Calculated properties

Crystal, Case, Theory, Remark, Quadrupole coupling C_Q of ⁶⁷Zn [MHz], Field-gradient asymmetry η
low-density a-InGaZnO4 model with ρ = 5.24 g·cm⁻³, "Zn atom (bonded to 5 O; 3.95 Å from the defect) at an O vacancy holding one H (charge -1; as H on metal; the missing O was bonded to 2 In, 1 Ga and 1 Zn; nearest metals Zn at 1.8 Å, Ga at 1.9 Å, In at 2.0 Å, In at 2.6 Å and In at 3.8 Å)", DFT-r2SCAN, "such values missed their lab check; a learned potential made the glass; it may ionize in a larger cell; metals trap two of the electrons, and in HSE06 such forms are almost never as stable as charge +1", 8.8, 0.38